First-principles data

Task: estimate the r2SCAN+rVV10 with HSE06 band edges result for an As vacancy in Zn2Sn2As3P (C2) (2a (0, 0.77, 0)) (remark: further charges may be stable).
Answer: number of singly occupied orbitals in the +1 charge state 0.00, number of singly occupied orbitals in the 0 charge state 1 and number of singly occupied orbitals in the -1 charge state 0.00

Q: What does r2SCAN with HSE06 band edges give for Ti on Ta's site in wolframite-type ScTaO4 (P2/c) (remark: further charges may be stable)?
A: The number of singly occupied orbitals in the +3 charge state is 0.00, the number of singly occupied orbitals in the +1 charge state is 0.00, the number of singly occupied orbitals in the 0 charge state is 1, the number of singly occupied orbitals in the -1 charge state is 0.00 and the number of singly occupied orbitals in the -2 charge state is 1.

Task: estimate the r2SCAN with HSE06 band edges result for Ta-site Ti in beta-Li3TaO4 (remark: further charges may be stable).
Answer: number of singly occupied orbitals in the +1 charge state 0.00, number of singly occupied orbitals in the 0 charge state 1, number of singly occupied orbitals in the -1 charge state 0.00 and number of singly occupied orbitals in the -2 charge state 1

Q: What does r2SCAN+rVV10 with HSE06 band edges give for an Al vacancy in ordered In0.75Al0.25Sb (I-42m)?
A: The number of singly occupied orbitals in the 0 charge state is 1, the number of singly occupied orbitals in the -2 charge state is 1 and the number of singly occupied orbitals in the -3 charge state is 0.00.

Q: What does r2SCAN+rVV10 with HSE06 band edges give for Mg-site Mn in MgZn2Te3 (Cc)?
A: The number of singly occupied orbitals in the 0 charge state is 5.

Q: What does r2SCAN with HSE06 band edges give for Sn-site Al in Ca6SnO8 (Fm-3m) (remark: further charges may be stable)?
A: The number of singly occupied orbitals in the +1 charge state is 0.00, the number of singly occupied orbitals in the 0 charge state is 1 and the number of singly occupied orbitals in the -1 charge state is 0.00.

Q: What does r2SCAN with HSE06 band edges give for a substitutional Mo dopant in Ge-I (remark: further charges may be stable)?
A: The number of singly occupied orbitals in the 0 charge state is 2.

Q: What does r2SCAN+rVV10 with HSE06 band edges give for Se-site N in AgIn2PSe2 (I-4m2) (remark: further charges may be stable)?
A: The number of singly occupied orbitals in the 0 charge state is 1 and the number of singly occupied orbitals in the -1 charge state is 0.00.

Task: estimate the r2SCAN with HSE06 band edges result for Zr on Y's site in KNa2YSi6O15 (Imma) (remark: further charges may be stable).
Answer: number of singly occupied orbitals in the +1 charge state 0.00 and number of singly occupied orbitals in the 0 charge state 1

Task: estimate the r2SCAN with HSE06 band edges result for interstitial N in Ca3AlN3 (P21/c) (remark: further charges may be stable).
Answer: number of singly occupied orbitals in the +3 charge state 0.00, number of singly occupied orbitals in the +1 charge state 2, number of singly occupied orbitals in the 0 charge state 1, number of singly occupied orbitals in the -1 charge state 0.00 and number of singly occupied orbitals in the -3 charge state 0.00

Q: What does r2SCAN with HSE06 band edges give for an In vacancy in Cu3In2GaSe6 (C2) (2a (0, 0.5, 0)) (remark: further charges may be stable)?
A: The number of singly occupied orbitals in the +1 charge state is 0.00, the number of singly occupied orbitals in the -2 charge state is 1 and the number of singly occupied orbitals in the -3 charge state is 0.00.

Task: estimate the r2SCAN with HSE06 band edges result for a Ca-on-Mo antisite in powellite (CaMoO4).
Answer: number of singly occupied orbitals in the -4 charge state 0.00

Q: What does r2SCAN with HSE06 band edges give for C-site Al in orthorhombic MgB12C2?
A: The number of singly occupied orbitals in the +3 charge state is 0.00, the number of singly occupied orbitals in the +2 charge state is 1, the number of singly occupied orbitals in the +1 charge state is 0.00 and the number of singly occupied orbitals in the -1 charge state is 0.00.

Task: estimate the r2SCAN with HSE06 band edges result for a vanadium-on-Ta antisite in Ta9VO25 (I-4) (on the 8g position, fractional coordinates 0.12, 0.68, 1.0).
Answer: number of singly occupied orbitals in the +3 charge state 1, number of singly occupied orbitals in the +2 charge state 0.00, number of singly occupied orbitals in the 0 charge state 0.00, number of singly occupied orbitals in the -1 charge state 1 and number of singly occupied orbitals in the -2 charge state 2

Q: What does r2SCAN with HSE06 band edges give for interstitial O in corundum-type Mg4Nb2O9?
A: The number of singly occupied orbitals in the +3 charge state is 1, the number of singly occupied orbitals in the +2 charge state is 0.00, the number of singly occupied orbitals in the +1 charge state is 1, the number of singly occupied orbitals in the 0 charge state is 0.00 and the number of singly occupied orbitals in the -2 charge state is 0.00.

Q: What does r2SCAN with HSE06 band edges give for Nb-site Hf in R-Nb2O5 (C2/m) (remark: further charges may be stable)?
A: The number of singly occupied orbitals in the +2 charge state is 1 and the number of singly occupied orbitals in the -1 charge state is 0.00.

Task: estimate the r2SCAN with HSE06 band edges result for O-site N in NaPbB5O9 (P21/c) (reduced coordinates (0.43, 0.63, 0.73), position 4e).
Answer: number of singly occupied orbitals in the +3 charge state 0.00, number of singly occupied orbitals in the +2 charge state 1, number of singly occupied orbitals in the +1 charge state 0.00, number of singly occupied orbitals in the 0 charge state 1 and number of singly occupied orbitals in the -1 charge state 0.00

Q: What does r2SCAN+rVV10 with HSE06 band edges give for Fe on In's site in CuAu-ordered InAlAs2 (P-4m2)?
A: The number of singly occupied orbitals in the 0 charge state is 5 and the number of singly occupied orbitals in the -1 charge state is 4.

Q: What does r2SCAN with HSE06 band edges give for O-site Cl in MgSe2O5 (Pbcn) (Wyckoff 4c, x = 0, y = 0.43, z = 0.25) (remark: further charges may be stable)?
A: The number of singly occupied orbitals in the +1 charge state is 0.00, the number of singly occupied orbitals in the 0 charge state is 1 and the number of singly occupied orbitals in the -1 charge state is 0.00.

Task: estimate the r2SCAN with HSE06 band edges result for a Zn vacancy in Mg6CdZnO8 (P4/mmm) (remark: further charges may be stable).
Answer: number of singly occupied orbitals in the -1 charge state 1 and number of singly occupied orbitals in the -2 charge state 0.00

Task: estimate the r2SCAN with HSE06 band edges result for an Ag-on-Cd antisite in AgCuCdSiS4 (I-4).
Answer: number of singly occupied orbitals in the 0 charge state 1 and number of singly occupied orbitals in the -1 charge state 0.00

Q: What does r2SCAN with HSE06 band edges give for a substitutional In dopant in diamond cubic Si (Fd-3m) (remark: further charges may be stable)?
A: The number of singly occupied orbitals in the 0 charge state is 1 and the number of singly occupied orbitals in the -1 charge state is 0.00.

Task: estimate the r2SCAN with HSE06 band edges result for a Cd-on-Se antisite in CdBe2Se3 (Fdd2) (crystallographic site 16b, atomic coordinates (0.03, 0.42, 0.62)).
Answer: number of singly occupied orbitals in the +2 charge state 0.00, number of singly occupied orbitals in the +1 charge state 1, number of singly occupied orbitals in the 0 charge state 0.00, number of singly occupied orbitals in the -1 charge state 1 and number of singly occupied orbitals in the -2 charge state 0.00

Task: estimate the r2SCAN with HSE06 band edges result for Al-site Ti in kappa-Al2O3 (4a (0.17, 0.03, 0)).
Answer: number of singly occupied orbitals in the +1 charge state 0.00, number of singly occupied orbitals in the 0 charge state 1 and number of singly occupied orbitals in the -1 charge state 2